- substrate-free ZrO2 film 3 cation layers thick, cut parallel to the (011) plane of the antipolar Pbca crystal, pristine surface, indexed using lattice parameters 10.1, 5.3 and 5.1 Å: one-shot HSE06 on r2SCAN+rVV10 orbitals and geometries (remark: not checked against measurements; the film left that phase as it relaxed, and what it became depends on the search; the k-mesh can miss a band edge) mean ionization potential (IP) of the top and bottom surfaces 7.92 eV, electron affinity averaged over both surfaces 2.41 eV, calculated band gap (counting any surface states) 5.51 eV
- free-standing HfO2 slab (parent phase: tetragonal P42/nmc, orientation: (110), cation layers: 6), 3.6 × 3.6 × 5.2 Å cell setting, 1×2 lateral supercell, adsorbate-free, no symmetry breaking allowed: HSE06 on r2SCAN+rVV10 geometries (remark: not checked against measurements; keeps its phase only while its symmetry is held; the k-mesh can miss a band edge) mean ionization potential (IP) of the top and bottom surfaces 8.86 eV, electron affinity averaged over both surfaces 3.54 eV, calculated band gap (counting any surface states) 5.31 eV
- free-standing (010) nanosheet of β-Ga2O3 (C2/m) containing 5 layers of cations, pristine surface, indexed using lattice parameters 12.2, 3.0 and 5.8 Å: one-shot HSE06 on r2SCAN+rVV10 orbitals and geometries (remark: this method missed its lab check; it may have no barrier to the lower form; only metastable; the k-mesh can miss a band edge) ionization energy (IE) from the bulk VBM to the higher of the two faces' vacuum levels 9.29 eV, bulk-referenced ionization potential on the side with the lower vacuum level 8.52 eV
- freestanding rutile-type TiO2 (P42/mnm) nanosheet with (110) faces and a thickness of 2 cation layers, clean slab: HSE06 on r2SCAN+rVV10 geometries (remark: not checked against measurements; the k-mesh can miss a band edge) mean ionization potential (IP) of the top and bottom surfaces 8.58 eV, electron affinity averaged over both surfaces 4.55 eV, calculated band gap (counting any surface states) 4.03 eV
- substrate-free Hf0.5Zr0.5O2 film 6 cation layers thick, cut parallel to the (001) plane of the antipolar Pbca crystal, indices for lattice parameters 10.0, 5.2 and 5.1 Å, cation planes alternately Hf and Zr, ε_biaxial = +3%, pristine surfaces: r2SCAN+rVV10 (remark: not checked against measurements; the k-mesh can miss a band edge) mean ionization potential (IP) of the top and bottom surfaces 8.04 eV, electron affinity averaged over both surfaces 3.92 eV, calculated band gap (counting any surface states) 4.12 eV